When the reaction P-O + H2O → P-OH + H-O of one molecule with one P-O bond in phosphosilicate glass with one P to eight Si (modelled as Si32P4O74) (at one 1.56 Å bond picked for a low transition state, with the attacked P bonded to 4 O, and the leaving O to 1 P and 1 Si at an angle of 153° to the bond) is calculated with rev-vdW-DF2 on r2SCAN+rVV10 geometries (remark: not checked against measurements; the glass is a bond-switching model), the ΔE(free molecule + empty glass → pre-reaction complex) is -0.38 eV.

When the acidic hydrolysis of SiH(SiH3)2–Br (a cluster model for Si after halogen-based etching) at its Si–Br bond by H3O⁺ in water (with 3 extra explicit water molecules and 1 M etchant, via an associative route) is calculated with ωB97M-V/C-PCM//B3LYP-D4 (remark: this method missed its lab check; probably too high, as the hydronium must stay beside the bond), the effective activation Gibbs energy at 25 °C (maximum rise above the lowest preceding minimum, reactants included) is 70.3 kJ mol⁻¹ and the log10 of the Eyring rate constant per bond (s⁻¹) at 25 °C and 1 M etchant is 0.5.

When one Kr atom in densified amorphous SiO2 is calculated with r2SCAN on r2SCAN+rVV10 geometries (remark: not checked against measurements; the glass is a bond-switching model), the median activation energy of permeability for 5 model cells (peak of the lowest-barrier path across the glass, gas-phase reference) is 3.42 eV and the overall diffusion barrier along the optimal minimum-energy path (MEP) through the glass, referenced to the lowest-energy site (5-cell median) is 2.86 eV.

When the reaction Ti(CH3CH(CH3)OH)(CH3CH(CH3)O)3(NH)* → Ti(CH3CH(CH3)O)3(NH)* + CH3CH(CH3)OH* on N/Ti-terminated TiN(100) is calculated with r2SCAN+rVV10//rev-vdW-DF2 (remark: the same calculation in rev-vdW-DF2 missed its lab check), the E_a from the adsorbed reactant is 0.46 eV.

We ran r2SCAN + Landauer transport on the (21-33) TB in hcp-Ru (remark: this method missed its lab check) and found that its area-normalized resistance is 0.626 fΩ m², its mean electron reflectance is 51.1 % and its Landauer conductance per unit area is 0.8160 ×10¹⁵ S/m².

When S substituting for Ti at the coincidence interface of C54 TiSi2(001) with Si-terminated 3C-SiC(111) (one solute atom per 0.59 nm², matched at 3:7 surface cells, rotated by 10.7°, SiC strained by 1.6% and 1%, with a the shortest axis and c the longest) is calculated with DFT (r2SCAN) (remark: not checked against measurements; an idealized interface, with no sites tried inside the SiC), the substitutional-solute segregation energy to the TiSi2 fracture surface from bulk TiSi2 (negative for favorable segregation) is -4.60 eV.

When the gas-phase dissociative ionization e⁻ + HfCl4(NCMe) → HfCl4 + MeCN⁺ + 2 e⁻ (NCMe: acetonitrile) is calculated with B2GP-PLYP-D3(BJ)//ωB97X-D3(BJ) (remark: not checked against measurements), the thermochemical reaction threshold ΔE(0 K) is 12.87 eV.

We ran r2SCAN+rVV10 on Zn/Hf co-doped rocksalt AlN with 25% Zn and 25% Hf on the cation sites (fully relaxed, single Al24Zn12Hf12N48 SQS) (remark: not checked against measurements) and found that its a-axis lattice parameter is 4.275 angstrom.

We ran PBE0-D3(BJ)//ωB97X-D3(BJ) on gaseous As(SH) (name: (sulfanyl)arsenic) (remark: not checked against measurements) and found that its vertical ionization energy is 8.32 eV, its adiabatic ionization potential is 8.22 eV, its vertical electron affinity EA_v is 1.21 eV, its adiabatic electron affinity (EA_a) is 1.28 eV and its vertical detachment energy of the anion is 1.31 eV.

When an extra La atom in amorphous Ta2O5 (charge +3, mean over cells' lowest sites) is calculated with DFT (r2SCAN) (remark: this method missed its lab check; a learned potential made the glass), the minimum interatomic distance to La is 2.32 angstrom.

When an Al atom (in CH4AlO; bonded to O and C, and to 2 O of the surface) of the adsorbed product of the step O-AlMe2* + H2O → O-AlMe(OH)* + CH4 (earlier: AlMe3 monomer binds at O-H and loses Me as CH4) on hydroxylated α-Al2O3 (0001) facet with bridge-bonded OH at a surface concentration of 15.3/nm² (coverage 0.73 × 10¹⁴ cm⁻²) is calculated with r2SCAN ΔSCF on r2SCAN+rVV10 geometries (remark: its lab check passed, but had no case like this; the product may have lower forms), the Al 2p3/2 binding energy shift relative to the substrate peak is -0.19 eV, the initial-state contribution to the substrate-referenced aluminum 2p3/2 binding-energy shift is -0.58 eV and the final-state relaxation term in BE(Al 2p3/2) − BE(substrate Al 2p3/2) is 0.39 eV.

We ran DFT-PBEsol on wurtzite Al0.75Sc0.25N with Gd on 16.7% of the cation sites (stress-free, one quasi-random Al28Sc12Gd8N48 cell, uniform polarization reversal through the layered hexagonal structure) (remark: not checked against measurements) and found that its energy barrier for polarization reversal is 103.0 meV per formula unit and its energy of the switched state relative to the initial state, with the dopant sites unchanged is -2.5 meV per formula unit.

When polar orthorhombic Hf0.5Zr0.5O2 (space group 29) with cation-site Gd at 12.5% and compensating O vacancies on 3.12% of the O sublattice (no applied stress, one quasirandom Hf14Zr14Gd4O62 supercell, single-domain homogeneous reversal, Pbcm-mediated, O crossing from one side of the cation planes to the other) is calculated with r2SCAN+rVV10, the anion switching displacement relative to the cations (mean) is 0.770 angstrom and the effective anion charge averaged over the switching path is -2.01 e.

We ran ωB97X-D3(BJ) on the pre-reactive complex for gas-phase ligand exchange between AlH(CH3)2 and SiH2I2 to form AlH(CH3)I and SiH2ICH3 (2S+1 = 1) and found that its molar entropy at 298 K and 1 bar referenced to the isolated reactants is -160.3 J/(mol K) and its Hirshfeld fragment charge (first reactant) is -0.24 e.

We ran r2SCAN + Boltzmann transport with a constant relaxation time on β-molybdenum digermanide (r²SCAN geometry) (remark: this method missed its lab check on Hall coefficients for a constant mean free path; the mean Hall coefficient's sign depends on the scattering that is assumed) and found that its ordinary low-field Hall coefficient R_H for B ∥ a at 295 K (negative for electrons) is -7.38 ×10⁻¹⁰ m³/C, its low-field ordinary Hall coefficient R_H at 295 K for B ∥ c is 56.2 ×10⁻¹⁰ m³/C and its directionally averaged low-field Hall coefficient R_0 at T = 295 K is 13.8 ×10⁻¹⁰ m³/C.

We ran ωB97X-D3(BJ) on gaseous Hmmp (name: 1-methoxy-2-methyl-2-propanol) and found that its zero-point energy is 4.635 eV.

When an F atom (in F5Mo; bonded to Mo) of the adsorbed product of the step MoF6 → MoF5* + F* on bare Co(0001) slab (coverage 1.19 × 10¹⁴ cm⁻²) is calculated with RPBE ΔSCF on r2SCAN+rVV10 geometries (remark: its lab check passed, but had no case like this; the product may have lower forms), the binding energy of the F 1s photoemission line (zero at the Fermi level, calibrated using one measured line) is 683.30 eV.

We ran ωB97M-V with measured sublimation enthalpies on the reaction 1/2 [RhCl(PF3)2]2(g) + 1/4 CH3OH(g) → Rh(s) + 2 PF3(g) + 1/4 CO(g) + HCl(g) (remark: this method missed its lab check) and found that its 298 K reaction enthalpy is 0.82 eV.

When the surface reaction CHCHCHCHCHC(a) → CHCHCHCHC(a) + CH(a) over Al-terminated TiAl(110) (γ phase) is calculated with rev-vdW-DF2, the C···C distance in the TS, breaking bond is 2.16 angstrom, the imaginary frequency of the transition state (magnitude, rigid slab) is 356 1/cm, the Q_ads^TS (Bader, net) is -4.80 e and the ZPVE correction to the forward barrier height is -0.05 eV.

When gaseous Si3H8⁻ (doublet, anion of: trisilane) is calculated with ωB97X-D3(BJ) (remark: the ion is at best metastable), the Hirshfeld (stockholder) charge of the central Si is -0.08 e, the Hirshfeld charge per terminal H on the central Si atom is -0.11 e, the Hirshfeld charge on each silyl ligand is -0.35 e, the Hirshfeld spin population on the central Si atom is 0.33, the spin population (Hirshfeld) of each terminal hydrogen attached to the central silicon is 0.01 and the Hirshfeld spin population on each silyl ligand is 0.33.

When the aqueous equilibrium [Ce(H2O)8]³⁺ + C3H2O4²⁻ ⇌ [Ce(C3H2O4)(H2O)8]⁺ (ligand, in any protonation state: malonate) is calculated with r2SCAN-D4/SMD//B3LYP-D4 with no outer waters (remark: the same calculation in ωB97M-V/SMD missed its lab check; the method's mean absolute error on like measurements is 8.8 log units; Ce's f orbital was held fixed, which can move it by several kJ/mol), the log10 of the complex formation constant at 25 °C is 12.9.

When the aqueous-phase H2O2 oxidation of the Si-Si bond in a Si(SiH3)(SnH3)(OH)-SiH3 cluster representing SiGeSn (extra explicit H2O: 3, etchant: 1 mol/L, mechanism: one-step oxidation) is calculated with PBE0-D3(BJ)/SMD//B3LYP-D4 (remark: this method missed its lab check; the change with temperature is unreliable; a lower path may exist), the log10 of the Eyring rate constant per bond (s⁻¹) at 80 °C and 1 M etchant is -6.4.

We ran hybrid DFT (HSE06) on the point defect Sb_Zn in ZnInGaO4 (indium gallium zinc oxide) (R3m, rhombohedral) (ordered cell, defect charge +3) (remark: its small supercell probably lowers the symmetry) and found that its interatomic separation r(Sb-O) for the 3 O atoms closest to Sb is 1.90 angstrom, its k_stretch(Sb–O) for the 3 nearest O atoms is 22.4 eV/Å², its interatomic distance r(Sb–O) to the 4th closest O atom is 1.93 angstrom, its Sb–O stretching force constant for the 4th nearest O atom is 17.4 eV/Å², its interatomic distance r(Sb–O) to the 5th closest O atom is 2.18 angstrom and its Sb–O stretching force constant for the 5th nearest O atom is 0.9 eV/Å².

We ran rev-vdW-DF2//r2SCAN+rVV10 on the reaction [C2H5O]* + Hf(NMe2)4 → NMe2* + [C2H5O]Hf(NMe2)3 (Hf(NMe2)4 = tetrakis(dimethylamido)hafnium) at a full inhibitor layer of ethanol (bound by EtOH + OH* → C2H5O* + H2O; 4.7 per nm²), less one molecule per cell, on amorphous Ta2O5 with 4.7×10¹⁴ OH/cm² (1.27 nm² supercell) (remark: not checked against measurements; in the adsorbed product the ligand only bridges to the surface; one patch of a glass that a learned potential made; the slab has a lower form) and found that its ΔE, separated reactants → adsorbed products is -1.42 eV.

We ran hybrid DFT (HSE06) on a near-interface H interstitial at SiO2 on GaN(1-100) (5.7 Å into the GaN from interface 1, bonded to 1 Ga + 1 N at charge +1, bonded to 3 Ga at charge -1) (remark: one site in one model; this method missed its lab check) and found that its thermodynamic charge transition level ε(+1/-1) referenced to the GaN valence band maximum is 2.77 eV, its CTL (+1/-1) depth below the GaN CBM is 0.44 eV, its E(+1/-1) − E_V, with E_V of amorphous SiO2 is 3.66 eV and its (+1/-1) charge transition level below the CBM of amorphous SiO2 is 3.81 eV.

When the gas-phase ion-pair formation e⁻ + NbCl4(SMe) → NbCl3(SMe)⁺ + Cl⁻ + e⁻ is calculated with B2GP-PLYP-D3(BJ)//ωB97X-D3(BJ) (remark: not checked against measurements), the thermochemical reaction threshold ΔE(0 K) is 6.87 eV.

When interstitial Na in amorphous Zr2Al2O7 (q = +1 e, averaged over the simulation cells) is calculated with DFT (r2SCAN) (remark: not checked against measurements; a learned potential made the glass), the activation barrier for moving 10 Å from the ground-state site is 2.31 eV.

We ran DFT (r2SCAN) on interstitial Co in amorphous TiO2 (q = +2 e, averaged over the simulation cells) (remark: a learned potential made the glass; a saddle is unconfirmed) and found that its Q_Bader(Co) at the saddle point of the migration path is 1.32 e, its total spin magnetic moment at the top of the migration barrier is 3 Bohr magnetons, its nearest-neighbour distance of Co at the migration saddle point is 1.85 angstrom and its strain energy of the amorphous host at the migration saddle point is 2.29 eV.

When the saddle point for the gas-phase AlH(CH3)2 + SiH2Cl2 → AlH(SiHCl2)(CH3) + CH4 silylation reaction (S = 0 pathway) is calculated with ωB97X-D3(BJ), the forming H–C bond length is 1.51 angstrom and the H–C Mayer bond order (forming bond) is 0.31.

We ran rev-vdW-DF2 on the reaction CH3C(CH3)OH* → CH3C(CH2)OH* + H* on Ni(111) (remark: not checked against measurements) and found that its reaction energy with each species adsorbed separately is -0.39 eV.

When O-deficient, Ba-doped monoclinic HfO2 (P21/c), 9.38% of cation sites holding Ba and 4.69% of O sites empty for charge neutrality (fully relaxed, single Hf29Ba3O61 SQS) is calculated with DFT (LDA) (remark: not checked against measurements), the pseudocubic short-axis length is 5.064 angstrom, the intermediate pseudocubic lattice parameter is 5.191 angstrom and the length of the longest pseudocubic cell edge is 5.267 angstrom.

We ran RPBE//rev-vdW-DF2 on Si(CH3)(CHCH2)(ads) → SiCHCH2(ads) + CH3(ads) on Cu(111) (remark: not checked against measurements) and found that its reaction energy with each species adsorbed separately is 0.74 eV.